crystal; symmetry; functional; result; measured
Ca₂RuH₆; Fm3̄m, #225; r2SCAN; "crystallographic density Dx 3.36 g cm⁻³; energy relative to competing phases -266 meV/atom"; density = 3.32 g/cm³ (fluorite-type metal lattice)
anti-Ruddlesden-Popper Ba₄Bi₂O; -; r2SCAN; "crystallographic density Dx 6.21 g cm⁻³; energy relative to competing phases 6 meV/atom; cohesive energy Ec 3.92 eV/atom"; -
KLuO2; R-3m; r2SCAN; "crystallographic density Dx 6.72 g cm⁻³; energy relative to competing phases -166 meV/atom; cohesive energy Ec 5.73 eV/atom"; -
cadmium zirconate; R3c, #161; r2SCAN+rVV10; "crystallographic density Dx 6.49 g cm⁻³; energy relative to competing phases 45 meV/atom; cohesive energy Ec 5.93 eV/atom"; -
Rb₂SnO₂; P2₁/m, #11; r2SCAN; crystallographic density Dx 4.15 g cm⁻³; -
YRh₂Si; R3̄m, #166; r2SCAN+rVV10; "crystallographic density Dx 8.18 g cm⁻³; energy relative to competing phases 15 meV/atom; cohesive energy Ec 6.27 eV/atom; DOS at EF 0.47 per eV per atom"; -
ZrHg; P4/mmm, #123; r2SCAN; "crystallographic density Dx 11.35 g cm⁻³; DOS at EF 0.61 per eV per atom"; -
AlTaO4; P-421m; r2SCAN; "crystallographic density Dx 7.30 g cm⁻³; cohesive energy Ec 6.99 eV/atom"; AlTaO4 (alumotantite, Pbcn): density = 7.47 g/cm³
NaPb2BiO6; R3; r2SCAN; "crystallographic density Dx 8.51 g cm⁻³; energy relative to competing phases 30 meV/atom; cohesive energy Ec 3.79 eV/atom"; -
PbTaS₂; P6₃/mmc, #194; vdW-DF-cx; "crystallographic density Dx 8.75 g cm⁻³; energy relative to competing phases -16 meV/atom; DOS at EF 0.29 per eV per atom"; -
Hf₃W₂Ga₃H; P6₃/mcm, #193; r2SCAN; "crystallographic density Dx 13.24 g cm⁻³; energy relative to competing phases 55 meV/atom; cohesive energy Ec 5.49 eV/atom; DOS at EF 0.58 per eV per atom"; -
LiLu2S4; Fd-3m; r2SCAN; "crystallographic density Dx 4.98 g cm⁻³; energy relative to competing phases 165 meV/atom; cohesive energy Ec 5.01 eV/atom; DOS at EF 0.59 per eV per atom"; -
SrPtZn; Pnma; r2SCAN+rVV10; "crystallographic density Dx 9.01 g cm⁻³; energy relative to competing phases -26 meV/atom; cohesive energy Ec 4.00 eV/atom; DOS at EF 0.30 per eV per atom"; -
Sc2Rh3Zn; P-3m1; r2SCAN; "crystallographic density Dx 8.40 g cm⁻³; energy relative to competing phases -15 meV/atom; cohesive energy Ec 5.24 eV/atom; DOS at EF 0.23 per eV per atom"; -
ZrNCl; R-3m; vdW-DF-cx; "crystallographic density Dx 4.48 g cm⁻³; energy relative to competing phases -178 meV/atom"; -
hafnium monoboride; Cmcm, #63; r2SCAN; "crystallographic density Dx 12.17 g cm⁻³; energy relative to competing phases 26 meV/atom; DOS at EF 0.39 per eV per atom"; HfB (phase not stated): density = 12.8 g/cm³